First-principles data

DFT (r2SCAN) predicts that the Te–Cd complex (Te(P)–Cd(Ga)) in GaP (charge 0, atom: Te with 3 Ga at 2.60 Å and 1 Cd at 2.78 Å, part of the defect) has a ground-state Bader charge of Te of -0.49 e.